DFT results

Compound  Space group  Method  Shortest Fe–Pd bond length [angstrom]  Shortest Pd–Pt bond length [angstrom]
Fe2 Pd8 Pt1  C2/m  DFT (r2SCAN)  2.62  2.71